formula	theory	remark	result
Cu adatom (single) on Cu(100), top layer Cu_3Ge in composition	RPBE	not checked against measurements; the added element's arrangement is assumed	activation energy for adatom hopping along the easiest direction 0.521 eV; exchange diffusion barrier with a surface atom 0.264 eV
a single Ir adatom on Ta(110) under 3% of biaxial tension	GGA-PBEsol	not checked against measurements	activation energy for adatom hopping along the easiest direction 0.861 eV
single Ru adatom on Ru(0001) with the in-plane lattice compressed by 1.5% in both directions	r2SCAN+rVV10	not checked against measurements; functionals disagree on its spin	activation energy for adatom hopping along the easiest direction 0.365 eV
a single Mo adatom on Mo(110) with In in a quarter of its top layer	RPBE	not checked against measurements; the added element's arrangement is assumed	activation energy for adatom hopping along the easiest direction 1.695 eV; exchange diffusion barrier with a surface atom 1.923 eV
a single W adatom on W(110) with Ta in a quarter of its top layer	GGA-PBEsol	not checked against measurements; the added element's arrangement is assumed	activation energy for adatom hopping along the easiest direction 1.582 eV